DFT results

Compound, Symmetry, Theory, Electronic DOS in a window of about ±0.2 eV centered on the Fermi energy [states/eV per atom], Fermi-surface average of vF [10⁵ m/s]
GaAl, R-3m, AM05, 0.412, 13.92